Computed values

pristine W(110), reaction Hf(NMe2)4 → C8H23HfN4* + H* (by C-H scission; Hf(NMe2)4 = tetrakis(dimethylamido)hafnium) at a full inhibitor layer of diethyl disulfide (bound by Et2S2 → 2 C2H5S*; 2.7 per nm²), less one molecule per cell,, in-plane cell area 1.48 nm², pressure of the gas 10 Pa by transition-state theory on rev-vdW-DF2//r²SCAN+rVV10 (remark: not checked against measurements; an unconfirmed saddle; with estimated vibrations) → Arrhenius activation energy referenced to the adsorbed state at 250 °C 0.50 eV, log10 of the rate constant from the adsorbed state in s⁻¹ at 250 °C 3.7, log10 of the reverse rate constant in s⁻¹ at 250 °C 2.5, log10 of the reactive sticking probability at 250 °C -9.0
bare Mo(110) versus amorphous InGaZnO4 with 6.9 OH per nm², initial uptake of bis(ethylbenzene)molybdenum with no inhibitor, precursor at 10 Pa by transition-state theory on optB88-vdW//r²SCAN+rVV10 (no better than guessing on published processes) (remark: r2SCAN+rVV10 missed its lab check on sticking probabilities; first steps on ideal surfaces, not a film's selectivity; one patch of a glass that a learned potential made; the slab has a lower form; this approach missed its lab check on selectivity; uptake on InGaZnO4 may be too low; uptake on Mo(110) may be too high) → log10(R_Mo(110)/R_InGaZnO4) for uptake at 350 °C 4.6